BaSnN2C2S2Cl2 (Pm, No. 6), -1.6% equibiaxial strain in (001) | PET-OMat-S (machine-learned potential) | volume 24 Å³ per atom